Computed values

diamond cubic Si in Fd-3m, Sn on Si's site next to interstitial C, charge -1, spin 1/2, about Cs symmetry, nucleus: Si with 3 Si at 2.34 to 2.37 Å and 1 Sn at 2.63 Å, 5.78 Å from the atom with the most spin by HSE06 (remark: probably depends on the cell's size; the isotropic part lacks core polarization) => ²⁹Si isotropic hf coupling (A_xx + A_yy + A_zz)/3 -91.8 MHz, anisotropic ²⁹Si hyperfine constant b (A∥ = a + 2b) -6.08 MHz
4H-silicon carbide, Co_i, 4H polytype, charge +1, spin 1, about C3v symmetry, nucleus: Si with 4 C at 1.86 to 1.93 Å and 1 Co at 2.52 Å, 2.52 Å from the atom with the most spin, mean of 3 alike by PBEsol on HSE06 geometries (remark: the isotropic part lacks core polarization) => ²⁹Si isotropic hf coupling (A_xx + A_yy + A_zz)/3 -7.82 MHz, anisotropic ²⁹Si hyperfine constant b (A∥ = a + 2b) -0.81 MHz
β-silicon nitride in P6_3/m, P_N, charge -1, spin 1/2, on the N site with 3 Si at a mean 1.74 Å, about C1 symmetry, nucleus: Si with 4 N at 1.73 to 1.75 Å, 3.16 Å from the atom with the most spin by r2SCAN on HSE06 geometries (remark: this charge is never the stable one; the isotropic part lacks core polarization) => ²⁹Si isotropic hf coupling (A_xx + A_yy + A_zz)/3 -88.7 MHz, anisotropic ²⁹Si hyperfine constant b (A∥ = a + 2b) -3.74 MHz
quartz (silicon dioxide) in P3_221, P_O, charge +1, spin 1, about C1 symmetry, nucleus: Si with 3 O at 1.59 Å and 1 P at 2.23 Å, 2.23 Å from the atom with the most spin by DD-PBE0 on HSE06 geometries (remark: the ground state is unsure; the isotropic part lacks core polarization) => ²⁹Si isotropic hf coupling (A_xx + A_yy + A_zz)/3 -11.6 MHz, anisotropic ²⁹Si hyperfine constant b (A∥ = a + 2b) -2.33 MHz